First-principles data

| Formula | Symmetry | Functional | Remark | Result |
|---|---|---|---|---|
| Sc$_5$BSe$_4$ | I4/m | r2SCAN | - | bulk modulus K 84 GPa |
| Tb$_7$FeI$_{12}$ (terbium iron iodide) | R-3 | r²SCAN+rVV10 | - | atomic volume 36.4 A^3/atom |
| Y-Cu-Au-Al compound Y$_5$Cu$_2$Au$_3$Al$_{15}$ | I4mm | r2SCAN | - | spectral width of the hyperbolic regime 0.00 eV; average interband ε₂ between 800 and 2500 nm 36 |
| CoIr3Ga4 | I4/mmm | r2SCAN | metallic, and in good metals electrons carry most of the heat | bulk modulus divided by modulus of rigidity 3.24; longitudinal sound velocity v$_L$ 4.71 km/s; transverse sound velocity 2.21 km/s; average sound velocity 2.48 km/s; θ$_{Debye}$ 311 K; minimum phonon thermal conductivity 0.90 W/m-K |
| Nb-Ni-Pt compound Nb$_2$NiPt$_9$ | P4/mmm | r2SCAN | - | 4d-projected electron count per Nb site in the occupied bands 4.1; barycentre of the filled part of the Nb 4d band referenced to the Fermi energy -4.08 eV; 3d-projected electron count per Ni site in the occupied bands 8.7; barycentre of the filled part of the Ni 3d band referenced to the Fermi energy -2.05 eV; 5d-projected electron count per Pt site in the occupied bands 8.9; barycentre of the filled part of the Pt 5d band referenced to the Fermi energy -3.93 eV |
| CaAgSb (calcium silver antimonide) | Pnma | r2SCAN | - | ⟨q$_{Bader}$⟩(Ca) 1.41 e; ⟨q$_{Bader}$⟩(Ag) -0.25 e; ⟨q$_{Bader}$⟩(Sb) -1.16 e |
| Pd-Pt-Au compound PdPtAu$_2$ | R3m | r2SCAN | - | ħω_p 6.24 eV; Fermi-surface rms average of v$_F$ 6.83 ×10⁵ m/s; product of electrical resistivity ρ and carrier mean free path λ 9.21 ×10⁻¹⁶ Ω m²; lowest free-carrier plasma energy 5.32 eV; largest principal plasma frequency 6.65 eV; resistivity–mean free path product along the best axis 7.61 ×10⁻¹⁶ Ω m² |
| K2ZnGeS4 | I-4 | r²SCAN+rVV10 | - | mean Bader atomic volume of potassium 21.1 Å³; mean Bader atomic volume of zinc 13.9 Å³; mean Bader atomic volume of germanium 13.2 Å³; mean Bader atomic volume of sulfur 31.7 Å³ |